Computed values

N on O's site next to a vacancy of O in hexagonal La2O3 (P-3m1) (charge 0, spin 1/2, on the O site with 6 La at a mean 2.73 Å and the O site with 4 La at a mean 2.39 Å, about Cs symmetry, nucleus: La with 6 O at 2.30 to 2.74 Å, 5.66 Å from the atom with the most spin) was studied in PBEsol on HSE06 geometries (remark: the isotropic part lacks core polarization), where its isotropic part of the ¹³⁹La hyperfine tensor equals 123 MHz and its lanthanum-139 axial hyperfine parameter b (with A∥ = a + 2b) equals 18.4 MHz.